Calculated properties

monoclinic MnTeS<sub>4</sub> (space group P2/m) by r2SCAN+rVV10 → magnetic moment 0.00 Bohr magnetons per atom
cubic BiCu<sub>7</sub>O<sub>12</sub> (space group Im-3) by r2SCAN → magnetic moment 0.00 Bohr magnetons per atom
cubic Ni<sub>4</sub>CuIn (space group F-43m) by r2SCAN → magnetic moment 0.20 Bohr magnetons per atom
orthorhombic Sc<sub>2</sub>Mg<sub>2</sub>Zn (space group Cmmm) by r2SCAN → magnetic moment 0.00 Bohr magnetons per atom